Relaxed structures from a DFT study of these cases:
- a C vacancy with added 4 H near the interface of SiO2 on the polar faces of 4H-SiC
- a C vacancy near the interface of SiO2 on the polar faces of 4H-SiC

They can include metastable forms and reference structures, such as a clean host or a free molecule. Learned potentials proposed many of the starting structures, and made any amorphous part.

A periodic cell (C90H12O63Si120, charge +3, net moment 1 μB), relaxed in r2SCAN:
285
Lattice="11.0972 0 0 -0.4268 11.089 0 -0.8096 0.6209 25.9901" pbc="T T T"
C 4.06 4.629 0.485
C 4.93 1.629 0.621
C 3.181 7.621 0.596
C 10.858 0.1 0.73
C 7.967 1.029 0.696
C 1.888 2.377 0.728
C 10.011 3.033 0.749
C 7.03 3.876 0.744
C 0.958 5.276 0.675
C 6.176 6.851 0.67
C 8.291 9.015 0.673
C 2.324 10.555 0.723
C 9.204 6.035 0.758
C 0.196 8.282 0.77
C 5.31 9.807 0.751
Si 2.765 5.866 1.146
Si 3.627 2.894 1.206
Si 7.036 10.314 1.235
Si 1.462 0.653 1.344
Si 6.591 2.162 1.313
Si 5.74 5.125 1.268
Si 7.854 7.335 1.336
Si 4.887 8.081 1.303
Si 1.909 8.821 1.311
Si 4.036 11.037 1.326
Si 0.593 3.557 1.356
Si 8.734 4.292 1.359
Si -0.215 6.609 1.426
Si 9.988 9.499 1.351
Si 9.636 1.348 1.463
C 3.621 2.893 3.135
C 2.75 5.841 3.095
C 1.473 0.661 3.229
C 6.603 2.14 3.203
C 0.616 3.603 3.232
C 8.738 4.349 3.232
C 5.734 5.103 3.169
C 7.888 7.306 3.213
C 4.888 8.059 3.188
C 1.909 8.798 3.201
C 10.009 9.512 3.235
C 7.045 10.298 3.16
C 4.042 11.023 3.209
C 9.609 1.377 3.301
C -0.218 6.565 3.265
Si 6.179 0.416 3.821
Si 3.189 1.169 3.814
Si 5.316 3.379 3.804
Si 2.339 4.125 3.778
Si 7.44 5.583 3.835
Si 4.455 6.332 3.798
Si 1.505 7.073 3.83
Si 6.596 8.565 3.813
Si 3.613 9.293 3.826
Si 0.215 1.886 3.889
Si 8.307 2.623 3.856
Si 10.443 4.836 3.865
Si 9.585 7.805 3.874
Si 0.627 10.022 3.852
Si 8.732 10.743 3.873
C 6.182 0.403 5.716
C 3.191 1.164 5.721
C 8.314 2.626 5.739
C 5.321 3.373 5.709
C 2.333 4.134 5.687
C 7.445 5.586 5.735
C 4.459 6.33 5.71
C 1.494 7.07 5.731
C 6.598 8.555 5.718
C 3.612 9.277 5.718
C 0.208 1.893 5.773
C 10.438 4.849 5.751
C 9.589 7.803 5.757
C 0.629 10.023 5.754
C 8.733 10.748 5.76
Si 6.607 2.128 6.317
Si 3.603 2.906 6.301
Si 0.636 3.632 6.338
Si 5.733 5.097 6.345
Si 4.893 8.052 6.348
Si 4.044 10.993 6.315
Si 1.491 0.66 6.365
Si 9.588 1.387 6.365
Si 8.727 4.352 6.36
Si 2.765 5.842 6.357
Si -0.214 6.576 6.357
Si 7.87 7.318 6.351
Si 1.915 8.793 6.368
Si 10.019 9.527 6.383
Si 7.026 10.268 6.373
C 6.603 2.116 8.206
C 3.586 2.912 8.194
C 0.632 3.645 8.236
C -0.21 6.584 8.241
C 7.87 7.323 8.234
C 4.046 10.979 8.202
C 1.49 0.668 8.279
C 9.588 1.386 8.252
C 8.726 4.345 8.256
C 5.726 5.093 8.251
C 2.762 5.845 8.27
C 4.898 8.049 8.254
C 1.918 8.801 8.272
C 10.023 9.533 8.275
C 7.028 10.271 8.28
Si 4.867 1.639 8.669
Si 1.888 2.416 8.791
Si 10.04 3.101 8.841
Si 6.985 3.831 8.836
Si 9.166 6.106 8.826
Si 7.884 0.907 8.901
Si 4.025 4.61 8.908
Si 1.058 5.362 8.897
Si 6.175 6.816 8.886
Si 3.199 7.569 8.908
Si 0.21 8.304 8.895
Si 8.312 9.035 8.899
Si 5.326 9.767 8.895
Si 2.364 10.525 8.891
Si -0.653 11.258 8.902
H 4.698 1.645 10.115
H 3.002 2.089 10.429
C 10.101 3.08 10.716
C 6.948 3.77 10.711
C 9.17 6.099 10.68
C 7.931 0.899 10.832
C 1.997 2.375 10.835
C 4.015 4.688 10.848
C 1.067 5.36 10.817
C 6.191 6.796 10.792
C 3.208 7.598 10.825
C 0.225 8.306 10.792
C 8.329 9.027 10.801
C 5.365 9.72 10.816
C 2.42 10.575 10.807
C -0.62 11.264 10.805
Si 8.749 4.333 11.119
Si 5.78 5.082 11.426
Si -0.252 6.572 11.412
Si 7.901 7.285 11.405
Si 1.925 8.812 11.441
Si 10.038 9.533 11.415
Si 1.504 0.636 11.456
H 5.535 0.974 11.464
Si 9.647 1.412 11.481
Si 0.613 3.684 11.479
Si 2.751 5.914 11.485
Si 4.93 8.014 11.483
Si 7.066 10.246 11.461
Si 6.787 2.131 11.61
H 4.703 2.344 11.592
Si 4.109 10.803 11.611
Si 3.554 3.201 11.829
C 8.739 4.322 12.844
C 1.5 0.685 13.294
C 5.819 5.074 13.306
C -0.277 6.542 13.311
C 7.911 7.265 13.299
C 1.89 8.815 13.311
C 10.031 9.559 13.282
C 7.036 10.273 13.346
C 0.582 3.633 13.411
C 2.775 5.881 13.399
C 4.929 8.052 13.426
C 9.608 1.449 13.455
C 6.641 2.169 13.486
C 4.035 10.97 13.474
C 3.539 2.997 13.693
Si 7.65 5.439 13.827
Si 10.204 4.808 13.864
Si 1.417 7.1 13.936
Si 9.601 7.819 13.88
Si 0.622 10.049 13.927
Si 6.197 0.4 14.045
Si 3.165 1.146 14.042
Si 0.245 1.879 14.024
Si 8.399 2.885 13.955
Si 4.555 6.305 13.97
Si 6.675 8.517 13.995
Si 8.747 10.769 13.966
Si 5.379 3.439 14.085
Si 3.557 9.194 14.098
Si 2.193 4.26 14.174
C 8.758 4.425 15.176
H 1.249 7.199 15.379
O 9.54 7.95 15.505
O 6.056 0.397 15.643
O 4.782 6.171 15.589
O 6.994 8.559 15.618
O 0.652 10.226 15.564
O 8.74 10.514 15.589
O 2.97 0.981 15.655
O 0.467 1.691 15.67
O 5.597 3.669 15.688
O 1.823 4.582 15.737
O 3.313 8.919 15.691
Si 8.488 9.006 16.177
Si 1.523 0.547 16.281
H 8.754 4.475 16.262
Si 5.164 4.948 16.603
Si 6.231 0.741 17.21
H 10.447 1.887 17.179
Si 2.337 5.165 17.182
O 2.416 6.775 17.164
Si 3.075 8.259 17.181
O 7.465 1.774 17.315
O 3.814 4.545 17.383
O 6.211 5.353 17.746
O 8.739 8.959 17.739
O 4.895 1.466 17.779
O 4.549 8.179 17.811
O 1.625 0.442 17.872
O 6.088 10.403 17.926
O 10.025 1.572 17.987
O 2.098 9.152 18.1
Si 8.598 2.173 18.404
O 1.47 4.594 18.411
O 8.684 3.797 18.517
O 8.93 6.489 18.721
Si 5.568 9.065 18.691
Si 8.376 7.991 18.985
Si 1.459 10.351 18.989
O 6.766 8.068 19.105
Si 4.551 2.22 19.183
O 2.984 2.595 19.295
Si 5.863 5.061 19.348
O 5.468 3.501 19.443
Si 8.69 5.085 19.507
Si 1.875 3.682 19.709
O 0.034 10.025 19.653
O 8.14 1.461 19.783
H 4.807 5.936 19.849
O 4.798 9.546 20.008
O 7.229 5.235 20.195
O 2.469 10.697 20.222
O 4.963 1.162 20.323
O 0.527 2.969 20.253
O 9.035 8.595 20.315
O 9.811 4.87 20.642
Si 4.029 10.77 20.703
Si 10.075 9.713 20.832
O 2.439 4.625 20.93
Si 8.652 1.179 21.284
Si -0.531 3.604 21.317
O 9.245 11.008 21.329
O 9.485 2.497 21.747
O 1.056 6.708 21.744
O -0.224 9.056 22.084
O 7.34 0.929 22.22
Si 1.635 5.255 22.189
O 4.498 10.662 22.251
O 0.379 4.245 22.528
Si 0.199 7.658 22.732
Si 5.617 11.515 23.066
O 9.959 6.813 23.171
O 2.504 5.533 23.533
O 5.234 1.564 23.851
O 1.136 7.922 24.04
O 8.82 4.458 24.077
O 4.1 3.7 24.199
O 3.952 8.177 24.245
O 2.613 1.588 24.342
O 9.777 2.025 24.297
O 5.089 5.977 24.295
O 6.709 8.218 24.262
O 2.41 10.116 24.311
O 8.718 10.361 24.308
O 6.158 10.63 24.302
O 0.006 11.218 24.304
Si 9.584 5.869 24.404
Si 3.679 5.176 24.58
Si 4.068 2.205 24.721
Si 2.452 8.558 24.724
Si 5.335 7.503 24.781
Si 7.326 9.658 24.8
Si 9.641 11.612 24.846
Si 1.507 11.313 24.861
Si 8.798 3.106 25.006
O 7.45 2.123 25.3
O -0.114 5.714 25.273
O 8.576 6.763 25.346
H 0.995 3.011 25.622
H 6.252 4.484 25.638
H 4.468 10.436 25.648
H -0.637 8.85 25.665

A periodic cell (C90H12O63Si120, charge +4), relaxed in r2SCAN:
285
Lattice="11.0972 0 0 -0.4268 11.089 0 -0.8096 0.6209 25.9901" pbc="T T T"
C 4.062 4.634 0.48
C 4.934 1.634 0.619
C 3.186 7.628 0.592
C 10.865 0.105 0.724
C 7.978 1.038 0.681
C 1.894 2.384 0.723
C 10.016 3.038 0.741
C 7.033 3.882 0.739
C 0.961 5.277 0.66
C 9.218 6.041 0.743
C 6.182 6.857 0.667
C 8.298 9.024 0.669
C 5.314 9.813 0.747
C 2.33 10.563 0.72
C 0.206 8.29 0.765
Si 2.771 5.878 1.147
Si 3.63 2.904 1.206
Si 7.035 10.323 1.232
Si 1.466 0.66 1.344
Si 6.588 2.172 1.312
Si 5.739 5.135 1.266
Si 7.852 7.351 1.335
Si 4.888 8.091 1.303
Si 1.917 8.834 1.314
Si 4.037 11.047 1.328
Si 0.594 3.563 1.356
Si 8.738 4.301 1.354
Si -0.212 6.626 1.428
Si 9.991 9.51 1.352
Si 9.644 1.356 1.462
C 3.63 2.898 3.134
C 2.757 5.846 3.096
C 1.482 0.667 3.227
C 6.614 2.144 3.198
C 0.626 3.608 3.228
C 8.749 4.359 3.224
C 5.741 5.109 3.166
C 7.897 7.313 3.208
C 4.895 8.066 3.189
C 1.919 8.806 3.204
C 10.019 9.518 3.234
C 7.054 10.305 3.156
C 4.05 11.03 3.21
C 9.62 1.382 3.296
C -0.207 6.571 3.261
Si 6.184 0.424 3.827
Si 3.195 1.177 3.823
Si 8.32 2.631 3.848
Si 5.319 3.387 3.807
Si 2.347 4.131 3.786
Si 7.446 5.591 3.833
Si 4.461 6.341 3.805
Si 1.516 7.083 3.838
Si 6.6 8.575 3.818
Si 3.619 9.305 3.838
Si 0.225 1.893 3.895
Si 10.455 4.843 3.865
Si 9.591 7.815 3.879
Si 0.635 10.032 3.862
Si 8.739 10.751 3.876
C 6.192 0.412 5.719
C 3.199 1.17 5.724
C 8.334 2.635 5.722
C 5.331 3.379 5.709
C 2.346 4.137 5.691
C 10.46 4.855 5.745
C 7.455 5.594 5.729
C 4.468 6.339 5.716
C 1.507 7.077 5.734
C 6.604 8.564 5.719
C 3.622 9.291 5.729
C 0.222 1.897 5.772
C 9.597 7.807 5.757
C 0.638 10.031 5.759
C 8.74 10.753 5.759
Si 6.632 2.138 6.302
Si 3.609 2.905 6.322
Si 8.752 4.362 6.335
Si 5.743 5.105 6.342
Si 4.052 11.009 6.334
Si 1.502 0.668 6.389
Si 9.605 1.392 6.365
Si 0.655 3.629 6.36
Si 2.774 5.842 6.371
Si -0.2 6.581 6.362
Si 7.878 7.326 6.355
Si 4.9 8.063 6.363
Si 1.923 8.8 6.382
Si 10.028 9.532 6.391
Si 7.034 10.276 6.383
C 9.602 1.389 8.244
C 6.649 2.141 8.18
C 3.601 2.906 8.207
C 0.66 3.634 8.242
C 8.77 4.364 8.232
C -0.198 6.588 8.24
C 7.87 7.331 8.234
C 4.055 11.007 8.229
C 1.502 0.674 8.287
C 5.746 5.101 8.257
C 2.774 5.841 8.278
C 4.901 8.064 8.267
C 1.927 8.805 8.279
C 10.024 9.536 8.276
C 7.03 10.283 8.287
Si 4.907 1.671 8.672
Si 7.056 3.867 8.729
Si 10.069 3.097 8.836
Si 9.18 6.127 8.819
Si 7.908 0.915 8.909
Si 1.92 2.408 8.915
Si 4.031 4.593 8.917
Si 1.061 5.35 8.911
Si 6.174 6.831 8.901
Si 3.201 7.565 8.922
Si 0.215 8.308 8.901
Si 8.312 9.043 8.908
Si 5.323 9.789 8.917
Si 2.361 10.534 8.909
Si -0.638 11.26 8.908
H 4.956 1.81 10.116
H 6.021 3.218 10.187
C 10.031 3.082 10.7
C 9.138 6.091 10.669
C 7.971 0.884 10.84
C 1.836 2.43 10.831
C 6.835 3.726 10.751
C 1.036 5.347 10.822
C 6.156 6.803 10.805
C 3.196 7.558 10.833
C 0.199 8.297 10.791
C 8.304 9.02 10.804
C 5.319 9.794 10.836
C 2.375 10.555 10.811
C -0.631 11.254 10.801
C 4.014 4.558 10.855
Si 8.757 4.332 11.102
Si 1.481 0.68 11.436
Si -0.265 6.566 11.41
Si 7.873 7.284 11.416
Si 1.899 8.793 11.448
Si 10.02 9.534 11.419
H 5.631 1.141 11.506
Si 9.654 1.399 11.482
H 4.066 1.64 11.536
Si 0.561 3.643 11.474
Si 5.706 5.1 11.481
Si 2.733 5.845 11.495
Si 4.894 8.043 11.504
Si 7.049 10.249 11.475
Si 4.016 10.867 11.637
Si 6.848 2.04 11.722
Si 3.385 2.978 11.692
C 8.659 4.303 12.823
C 1.482 0.684 13.287
C 5.786 5.077 13.332
C -0.309 6.536 13.3
C 7.888 7.261 13.302
C 1.868 8.802 13.314
C 10.012 9.556 13.282
C 0.534 3.635 13.418
C 2.754 5.865 13.396
C 4.905 8.051 13.437
C 7.018 10.271 13.356
C 9.592 1.447 13.457
C 4.014 10.969 13.491
C 6.647 2.163 13.565
C 3.525 2.96 13.603
Si 10.169 4.804 13.84
Si 7.613 5.441 13.833
Si 1.392 7.083 13.932
Si 9.58 7.818 13.882
Si 0.606 10.052 13.923
Si 3.141 1.148 14.046
Si 0.227 1.878 14.031
Si 8.381 2.882 13.988
Si 4.52 6.304 13.991
Si 6.654 8.514 14.006
Si 8.732 10.767 13.974
Si 6.173 0.383 14.08
Si 5.325 3.426 14.07
Si 2.182 4.233 14.143
Si 3.533 9.189 14.11
C 8.74 4.442 15.159
H 1.22 7.166 15.376
O 9.523 7.944 15.505
O 4.752 6.171 15.606
O 6.978 8.552 15.624
O 0.641 10.225 15.559
O 8.725 10.508 15.594
O 2.947 0.997 15.659
O 0.441 1.683 15.675
O 5.514 3.654 15.678
O 1.863 4.538 15.723
O 3.288 8.906 15.697
O 5.601 11.43 15.672
H 8.764 4.511 16.244
Si 8.473 9 16.185
Si 1.505 0.546 16.284
Si 5.136 4.936 16.61
Si 6.218 0.718 17.232
H 10.444 1.872 17.19
Si 2.322 5.146 17.177
O 2.383 6.759 17.154
Si 3.05 8.24 17.188
O 7.451 1.757 17.309
O 3.803 4.557 17.428
O 6.21 5.319 17.735
O 8.722 8.953 17.746
O 4.882 1.449 17.792
O 4.526 8.165 17.817
O 1.613 0.433 17.873
O 10.011 1.554 17.991
O 6.078 10.387 17.958
O 2.075 9.135 18.105
Si 8.585 2.166 18.395
O 1.441 4.566 18.395
O 8.681 3.791 18.499
O 8.923 6.484 18.716
Si 5.549 9.042 18.704
Si 8.36 7.98 18.989
Si 1.443 10.34 18.988
O 6.749 8.046 19.11
Si 4.539 2.206 19.193
O 2.972 2.581 19.301
Si 5.858 5.042 19.341
O 5.46 3.483 19.455
Si 8.683 5.075 19.493
O 0.013 10.022 19.646
Si 1.859 3.667 19.698
O 8.122 1.468 19.782
H 4.807 5.925 19.838
O 4.779 9.52 20.026
O 7.225 5.217 20.187
O 2.451 10.681 20.226
O 4.947 1.145 20.334
O 0.518 2.953 20.26
O 9.018 8.586 20.321
O 9.805 4.862 20.631
Si 4.01 10.752 20.705
Si 10.057 9.712 20.825
O 2.422 4.622 20.916
Si 8.64 1.181 21.277
Si -0.542 3.599 21.311
O 9.228 11.006 21.328
O 1.06 6.715 21.739
O 9.472 2.496 21.754
O -0.231 9.067 22.081
O 7.33 0.927 22.221
Si 1.624 5.254 22.174
O 4.481 10.651 22.259
O 0.363 4.254 22.525
Si 0.203 7.67 22.717
Si 5.607 11.506 23.054
O 9.962 6.823 23.162
O 2.497 5.525 23.525
O 5.236 1.553 23.86
O 1.137 7.933 24.033
O 8.816 4.466 24.077
O 4.118 3.706 24.202
O 3.957 8.185 24.244
O 2.61 1.603 24.344
O 9.777 2.026 24.296
O 5.091 5.982 24.293
O 6.723 8.212 24.267
O 2.421 10.126 24.313
O 8.724 10.36 24.307
O 6.156 10.625 24.298
O 0.012 11.22 24.301
Si 9.588 5.875 24.383
Si 3.679 5.18 24.563
Si 4.07 2.208 24.712
Si 2.455 8.565 24.711
Si 5.338 7.508 24.771
Si 7.33 9.661 24.788
Si 9.647 11.612 24.835
Si 1.512 11.321 24.853
Si 8.802 3.112 24.996
O 7.45 2.126 25.299
O -0.115 5.736 25.272
O 8.592 6.773 25.344
H 1.002 3.018 25.617
H 6.253 4.489 25.633
H 4.473 10.442 25.644
H -0.625 8.858 25.66

A periodic cell (C90H12O63Si120, charge +4), relaxed in r2SCAN:
285
Lattice="11.0972 0 0 -0.4268 11.089 0 -0.8096 0.6209 25.9901" pbc="T T T"
C 4.058 4.628 0.48
C 4.928 1.628 0.615
C 3.181 7.622 0.588
C 10.857 0.1 0.722
C 7.971 1.032 0.678
C 1.887 2.378 0.721
C 10.009 3.032 0.74
C 7.027 3.875 0.737
C 0.954 5.272 0.657
C 9.211 6.033 0.742
C 6.177 6.85 0.664
C 8.292 9.017 0.667
C 5.308 9.807 0.743
C 2.323 10.557 0.715
C 0.198 8.283 0.762
Si 2.764 5.872 1.143
Si 3.623 2.899 1.204
Si 7.029 10.317 1.23
Si 1.459 0.655 1.341
Si 6.581 2.166 1.311
Si 5.734 5.129 1.266
Si 7.846 7.344 1.335
Si 4.882 8.084 1.299
Si 1.909 8.827 1.307
Si 9.984 9.504 1.35
Si 4.031 11.041 1.323
Si 0.586 3.558 1.355
Si 8.729 4.293 1.356
Si -0.22 6.619 1.427
Si 9.635 1.351 1.462
C 3.622 2.892 3.13
C 2.749 5.84 3.09
C 1.473 0.661 3.224
C 6.605 2.137 3.196
C 0.616 3.603 3.227
C 8.738 4.349 3.226
C 5.734 5.102 3.164
C 7.89 7.304 3.207
C 4.889 8.057 3.182
C 1.909 8.798 3.196
C 10.011 9.512 3.231
C 7.047 10.298 3.153
C 4.042 11.022 3.204
C 9.609 1.377 3.297
C -0.217 6.563 3.259
Si 6.176 0.417 3.825
Si 3.187 1.17 3.817
Si 5.313 3.38 3.805
Si 2.337 4.126 3.781
Si 7.438 5.583 3.838
Si 4.453 6.333 3.8
Si 1.506 7.077 3.833
Si 6.593 8.567 3.815
Si 3.611 9.294 3.829
Si 0.215 1.887 3.892
Si 8.307 2.624 3.857
Si 10.441 4.836 3.867
Si 9.583 7.809 3.878
Si 0.627 10.024 3.855
Si 8.731 10.745 3.875
C 6.183 0.402 5.714
C 3.192 1.163 5.719
C 8.315 2.625 5.736
C 5.322 3.371 5.705
C 2.334 4.133 5.685
C 10.439 4.848 5.748
C 7.445 5.585 5.732
C 4.459 6.329 5.707
C 1.495 7.07 5.729
C 6.598 8.554 5.714
C 3.613 9.276 5.715
C 0.21 1.892 5.771
C 9.59 7.802 5.755
C 0.63 10.023 5.752
C 8.734 10.747 5.757
Si 6.609 2.127 6.322
Si 3.604 2.903 6.307
Si 0.638 3.63 6.346
Si 5.734 5.095 6.35
Si 4.045 10.991 6.32
Si 1.493 0.659 6.372
Si 9.591 1.387 6.37
Si 8.73 4.351 6.365
Si 2.766 5.839 6.362
Si -0.212 6.574 6.363
Si 7.872 7.316 6.356
Si 4.893 8.049 6.353
Si 1.916 8.791 6.373
Si 10.021 9.526 6.388
Si 7.028 10.267 6.378
C 6.605 2.115 8.204
C 3.588 2.912 8.195
C 0.635 3.643 8.236
C 5.727 5.092 8.248
C -0.209 6.582 8.241
C 7.87 7.322 8.233
C 4.046 10.978 8.201
C 1.492 0.668 8.278
C 9.588 1.385 8.251
C 8.727 4.344 8.254
C 2.762 5.844 8.268
C 4.898 8.049 8.253
C 1.919 8.801 8.272
C 10.024 9.532 8.274
C 7.029 10.27 8.279
Si 4.868 1.638 8.672
Si 1.893 2.415 8.812
Si 10.044 3.1 8.846
Si 6.986 3.829 8.839
Si 9.168 6.105 8.83
Si 7.885 0.907 8.907
Si 4.026 4.609 8.911
Si 1.059 5.358 8.903
Si 6.176 6.815 8.891
Si 3.199 7.568 8.913
Si 0.211 8.302 8.9
Si 8.313 9.034 8.904
Si 5.326 9.766 8.9
Si 2.364 10.524 8.895
Si -0.651 11.258 8.906
H 4.707 1.64 10.116
H 3.019 2.034 10.511
C 10.104 3.078 10.718
C 6.949 3.77 10.711
C 9.171 6.098 10.681
C 7.929 0.899 10.833
C 1.993 2.371 10.817
C 4.016 4.694 10.845
C 1.067 5.357 10.82
C 6.192 6.797 10.792
C 3.208 7.599 10.824
C 0.225 8.304 10.793
C 8.329 9.026 10.801
C 5.364 9.72 10.816
C 2.417 10.575 10.808
C -0.625 11.262 10.804
Si 8.749 4.332 11.124
Si 5.782 5.083 11.429
Si -0.252 6.571 11.418
Si 7.9 7.285 11.411
Si 1.924 8.812 11.445
Si 10.036 9.531 11.42
Si 1.495 0.634 11.458
H 5.53 0.975 11.469
Si 9.645 1.411 11.487
Si 0.612 3.683 11.494
Si 2.75 5.916 11.49
Si 4.93 8.015 11.488
Si 7.065 10.246 11.466
Si 6.785 2.131 11.615
H 4.707 2.354 11.582
Si 4.107 10.802 11.617
Si 3.56 3.213 11.829
C 8.74 4.32 12.848
C 1.499 0.686 13.293
C 5.819 5.073 13.306
C -0.278 6.542 13.314
C 7.911 7.264 13.301
C 1.89 8.815 13.312
C 10.031 9.559 13.283
C 7.036 10.273 13.347
C 0.581 3.633 13.417
C 2.775 5.881 13.4
C 4.929 8.052 13.426
C 9.607 1.448 13.456
C 6.641 2.168 13.488
C 4.035 10.968 13.476
C 3.538 2.997 13.688
Si 7.649 5.439 13.831
Si 10.203 4.808 13.871
Si 1.416 7.101 13.941
Si 9.601 7.819 13.885
Si 0.622 10.05 13.931
Si 6.196 0.4 14.049
Si 3.164 1.146 14.043
Si 0.244 1.879 14.03
Si 8.398 2.884 13.96
Si 4.555 6.305 13.974
Si 6.675 8.517 13.999
Si 8.746 10.769 13.97
Si 5.379 3.439 14.088
Si 3.557 9.193 14.103
Si 2.193 4.261 14.179
C 8.755 4.426 15.18
H 1.248 7.199 15.384
O 9.54 7.95 15.508
O 6.053 0.395 15.645
O 4.784 6.171 15.59
O 6.994 8.559 15.62
O 0.654 10.229 15.565
O 8.739 10.514 15.59
O 2.97 0.986 15.654
O 0.466 1.692 15.672
O 5.593 3.669 15.69
O 1.826 4.582 15.74
O 3.313 8.916 15.692
Si 8.488 9.007 16.182
Si 1.524 0.55 16.284
H 8.75 4.476 16.266
Si 5.164 4.948 16.608
Si 6.235 0.737 17.213
H 10.46 1.894 17.201
Si 2.337 5.166 17.187
O 2.413 6.775 17.165
Si 3.075 8.258 17.185
O 7.468 1.772 17.31
O 3.814 4.547 17.388
O 6.214 5.353 17.746
O 8.741 8.962 17.743
O 4.898 1.457 17.788
O 4.55 8.178 17.813
O 1.627 0.446 17.873
O 6.096 10.398 17.924
O 10.026 1.568 17.998
O 2.097 9.155 18.099
Si 8.598 2.175 18.402
O 1.47 4.592 18.415
O 8.687 3.799 18.511
O 8.934 6.49 18.718
Si 5.572 9.063 18.691
Si 8.377 7.989 18.986
Si 1.46 10.352 18.987
O 6.767 8.064 19.107
Si 4.556 2.219 19.186
O 2.988 2.595 19.298
Si 5.867 5.06 19.349
O 5.475 3.499 19.441
Si 8.692 5.086 19.501
Si 1.878 3.678 19.709
O 0.033 10.029 19.65
O 8.131 1.47 19.783
H 4.81 5.933 19.853
O 4.805 9.551 20.008
O 7.234 5.234 20.195
O 2.469 10.696 20.223
O 4.962 1.166 20.335
O 0.532 2.964 20.261
O 9.037 8.593 20.318
O 9.814 4.87 20.638
Si 4.028 10.77 20.699
Si 10.072 9.718 20.825
O 2.439 4.623 20.934
Si 8.65 1.184 21.279
Si -0.533 3.604 21.312
O 9.241 11.012 21.328
O 1.058 6.714 21.741
O 9.483 2.499 21.751
O -0.224 9.069 22.084
O 7.342 0.931 22.226
Si 1.629 5.257 22.183
O 4.493 10.658 22.253
O 0.369 4.254 22.531
Si 0.199 7.668 22.718
Si 5.615 11.511 23.055
O 9.957 6.822 23.161
O 2.494 5.535 23.535
O 5.237 1.557 23.857
O 1.13 7.928 24.036
O 8.813 4.46 24.074
O 4.104 3.701 24.197
O 3.953 8.178 24.241
O 2.608 1.594 24.338
O 9.771 2.021 24.294
O 5.09 5.974 24.293
O 6.717 8.209 24.263
O 2.417 10.119 24.309
O 8.721 10.353 24.305
O 6.155 10.626 24.298
O 0.007 11.216 24.298
Si 9.581 5.871 24.381
Si 3.676 5.177 24.567
Si 4.066 2.204 24.708
Si 2.451 8.559 24.709
Si 5.335 7.502 24.769
Si 7.325 9.656 24.787
Si 1.508 11.315 24.849
Si 9.642 11.607 24.833
Si 8.796 3.106 24.994
O 7.444 2.12 25.298
O -0.122 5.73 25.269
O 8.582 6.763 25.343
H 0.994 3.014 25.614
H 6.248 4.482 25.632
H 4.468 10.436 25.64
H -0.635 8.85 25.657
